Simulation summary

formula, space group, system, functional, mean atomic volume [Å3/atom]
Ir1 Pt10 Rh1, I4/mmm, under 1.5 GPa, HSEsol, 14.5